Calculated properties

Q: What does r²SCAN+rVV10 give for C12H8Cl2N2 in P2_1/c?
A: The minimum carbon–hydrogen bond distance d_min is 1.08 Å, the d_NN(N–N) is 1.26 Å, the d_NN(C–C) is 1.38 Å and the minimum carbon–chlorine bond distance d_min is 1.74 Å.

Q: What does r²SCAN+rVV10 give for C10H18N2S2 in C2/c?
A: The minimum carbon–hydrogen bond distance d_min is 1.09 Å, the minimum carbon–nitrogen bond distance d_min is 1.33 Å and the minimum carbon–sulfur bond distance d_min is 1.67 Å.